DFT results

| Formula | Functional | Work of separation [J/m^2] | Minimum atom–atom distance between film and substrate [Å] | Contact potential difference Φ(film) − Φ(substrate) [eV] |
|---|---|---|---|---|
| IrO2(110) on a Ti4O5(001) substrate | r2SCAN+rVV10 | 4.49 | 1.86 | 4.09 |